V_O–2H complex near the interface of a-SiO2 on a-InGaZnO4, 0.3 Å into the amorphous SiO2 from interface 1 by DFT-HSE06 (remark: one site in one model; the passivant doesn't stay bonded at the defect; its depth differs with its charge; this method missed its lab check) -> (+4/+2) charge transition level above the VBM of amorphous InGaZnO4 1.56 eV